Simulation summary

formula, case, method, remark, result
zinc oxide (ZnO), "sulfur-for-oxygen substitution paired with a silver-for-zinc substitution, charge -1, atom: Zn with 3 O at 1.97 to 1.98 Å and 1 S at 2.22 Å, 2.2 Å from the defect", r2SCAN ΔSCF, "such values missed their lab check, which had only other elements", change in zinc 2p binding energy from its perfect-crystal value -0.28 eV; initial-state Zn 2p binding-energy shift with respect to the pristine crystal 0.08 eV; screening contribution to the Zn 2p binding-energy shift with respect to the pristine crystal -0.36 eV
amorphous indium gallium zinc oxide with an atomic ratio of In:Ga:Zn = 3:1:1, "Zn atom (neighbours O at 1.93, 1.96, 2.02 and 2.12 Å; nearest metal Zn at 3.10 Å; 2.3 Å from the defect) at an O vacancy (charge +2; the missing O was bonded to 2 In and 2 Zn; nearest metals In at 2.0 Å, Zn at 2.3 Å, Zn at 2.3 Å, In at 3.0 Å and Zn at 3.4 Å)", LAK ΔSCF on r2SCAN geometries, "not checked against measurements; a learned potential made the glass; includes a lasting rearrangement of the glass; without the cell's charged background, about 0.2 eV higher per unit of positive charge", "Zn 2p chemical shift in binding energy, referenced to the average of all Zn sites in the defect-free film 0.79 eV"
amorphous In-Zn oxide (In:Zn = 1:3), "Zn atom (neighbours O at 1.96, 1.99 and 2.01 Å; H at 1.78 Å; nearest metal Zn at 2.80 Å; 1.78 Å from the defect) at an O vacancy holding one H (charge +1; as H on metal; the missing O was bonded to 1 In and 3 Zn; nearest metals In at 1.9 Å, Zn at 2.0 Å, Zn at 2.0 Å, Zn at 2.3 Å and Zn at 3.4 Å)", LAK ΔSCF on r2SCAN geometries, "not checked against measurements; a learned potential made the glass; includes a lasting rearrangement of the glass; without the cell's charged background, about 0.2 eV higher per unit of positive charge", "Zn 2p chemical shift in binding energy, referenced to the average of all Zn sites in the defect-free film 0.42 eV"
amorphous indium gallium zinc oxide with an atomic ratio of In:Ga:Zn = 1:3:6, metal with a share of the trapped electrons at an O vacancy holding one H (charge -1; with two electrons trapped on metals), LAK ΔSCF on r2SCAN geometries, "not checked against measurements; a learned potential made the glass; without the cell's charged background, about 0.2 eV higher per unit of positive charge; most sites may ionize in a larger cell; some sites include a lasting rearrangement of the glass; most sites are probably less stable than at charge +1", "Zn 2p core-level shift (CLS) averaged over 9 Zn sites and referenced to the mean Zn binding energy in the defect-free film -0.19 eV; Zn 2p CLS (min. of 9 Zn sites, site BE minus average Zn BE in the defect-free film) -0.84 eV; shift in Zn 2p core-electron binding energy (ΔCEBE) from the Zn average of the film without defects, maximum of 9 zinc sites 0.32 eV"
amorphous indium gallium zinc oxide with an atomic ratio of In:Ga:Zn = 2:1:3, "Zn atom (with a share of the trapped electrons; neighbours O at 1.87, 2.19 and 2.22 Å; nearest metal In at 2.46 Å; 2.41 Å from the defect) at an O vacancy holding one H (charge -1; as H on metal; the missing O was bonded to 1 In, 1 Ga and 2 Zn; nearest metals In at 1.9 Å, Ga at 1.9 Å, Zn at 2.4 Å, Zn at 2.4 Å and Zn at 3.4 Å)", r2SCAN ΔSCF, "not checked against measurements; a learned potential made the glass; it may ionize in a larger cell; metals trap two of the electrons, and in HSE06 such forms are almost never as stable as charge +1; without the cell's charged background, about 0.2 eV higher per unit of positive charge", "Zn 2p chemical shift in binding energy, referenced to the average of all Zn sites in the defect-free film 0.56 eV"
amorphous InGaZnO4 (cooled at 270 K/ps), "Zn atom (with a share of the trapped electrons; neighbours O at 1.90, 1.97 and 2.48 Å; nearest metal Zn at 2.68 Å; 1.4 Å from the defect) at an O vacancy (charge 0; the missing O was bonded to 1 In and 2 Zn; nearest metals Zn at 1.4 Å, In at 1.7 Å, Zn at 1.8 Å, In at 3.2 Å and Zn at 3.5 Å)", LAK ΔSCF on r2SCAN geometries, not checked against measurements; a learned potential made the glass; the structure isn't a minimum in HSE06, "Zn 2p chemical shift in binding energy, referenced to the average of all Zn sites in the defect-free film 0.45 eV"
amorphous In-Zn oxide (In:Zn = 1:1), "Zn atom (neighbours O at 1.88, 1.90, 1.93 and 2.30 Å; nearest metal In at 3.01 Å), defect-free, quenched sample 2", HSE06 ΔSCF on r2SCAN geometries, not checked against measurements; a learned potential made the glass, "Zn 2p chemical shift in binding energy, referenced to the average of all Zn sites in the defect-free film 0.25 eV"
non-crystalline Ga-Zn oxide of metal composition Ga:Zn = 5:1, "Zn atom (neighbours O at 1.86, 1.94 and 1.95 Å; nearest metal Ga at 3.13 Å; 2.93 Å from the defect) at interstitial H (charge +1; as a hydroxyl; nearest metals Ga at 2.5 Å, Ga at 2.5 Å, Zn at 2.6 Å, Zn at 2.9 Å and Ga at 3.1 Å)", HSE06 ΔSCF on r2SCAN geometries, "not checked against measurements; a learned potential made the glass; without the cell's charged background, about 0.2 eV higher per unit of positive charge", "Zn 2p chemical shift in binding energy, referenced to the average of all Zn sites in the defect-free film 1.05 eV"